Zn_4 on clean AlN(10-10), unreacted adsorbed state by HSE06+D3(BJ)//r2SCAN+rVV10 (remark: the same calculation in r2SCAN+rVV10 missed its lab check) => energy of the heaped or upright form less the flat-lying form 0.38 eV
Ni_6 cluster on a 1T-HfS<sub>2</sub> monolayer, unreacted adsorbed state by r2SCAN+rVV10 (remark: this method missed its lab check; a larger cell may hold a lower, longer shape; rests on an intact structure that is metastable against reacting with the surface; the flat form isn't level) => energy of the heaped or upright form less the flat-lying form 0.85 eV
Ag cluster of 6 atoms on the hydroxylated α-Al<sub>2</sub>O<sub>3</sub>(0001) surface, with 15.3 bridging OH per nm², unreacted adsorbed state by r2SCAN+rVV10 (remark: this method missed its lab check; the flat form isn't level) => energy of the heaped or upright form less the flat-lying form -0.03 eV
a 3-atom Mo cluster on TiN(111), with a full layer of O in the places of the next N, unreacted with the surface by r2SCAN+rVV10 (remark: this method missed its lab check; an idealized termination) => energy of the heaped or upright form less the flat-lying form 0.15 eV